First-principles data

GFN1-xTB (tight binding) predicts that a two-dimensional crystal of WMoS₄ (-0.75% uniaxial strain along a shortest lattice vector) has an energy relative to the unstrained structure of 0.516 meV atom⁻¹ and an in-plane uniaxial stress (+ tensile, − compressive) of -0.749 N/m.

LDA predicts that tetragonal Pb₂TiSnO₆ in I4/m, tetragonal (+1% biaxial strain in the (110) plane, other dimensions held) has an energy relative to the unstrained structure of 2.963 meV atom⁻¹ and a mean biaxial stress (tension positive) of 4.235 GPa.

PET-OMAD-S (machine-learned potential) gives monoclinic InGa₂Al₂As₅ in Cm, monoclinic (+1% biaxial strain in the (001) plane) an energy relative to the unstrained structure of 1.597 meV atom⁻¹ and a mean biaxial stress (tension positive) of 1.052 GPa.

r2SCAN gives trigonal Li₂ClBr in P3m1, trigonal (+1% biaxial strain in the (0001) plane) an energy relative to the unstrained structure of 0.527 meV atom⁻¹ and a mean biaxial stress (tension positive) of 0.362 GPa.

PET-OMat-S (machine-learned potential) predicts that orthorhombic Pb₂HfSnO₆ in Pmm2, orthorhombic (-1% biaxial strain in the (010) plane) has an energy relative to the unstrained structure of 2.087 meV atom⁻¹ and a mean biaxial stress (tension positive) of -2.397 GPa.

r2SCAN gives NaCl-type tin selenide (+1.5% uniaxial strain along [001]) an energy relative to the unstrained structure of 2.375 meV atom⁻¹ and a uniaxial stress (tension positive) of 1.814 GPa.

GFN1-xTB (tight binding) gives δ′-Ti2N in I41/amd (-1.6% biaxial strain in the (001) plane) an energy relative to the unstrained structure of 4.146 meV atom⁻¹ and a mean biaxial stress (tension positive) of -3.874 GPa.

PBEsol predicts that tetragonal BaPbTi₂O₆ in I4mm, tetragonal (-1% biaxial strain in the (110) plane) (remark: doubtful: it relaxed to a cell whose proportions differ from the given one's by over 8%) has an energy relative to the unstrained structure of 1.691 meV atom⁻¹ and a mean biaxial stress (tension positive) of -2.217 GPa.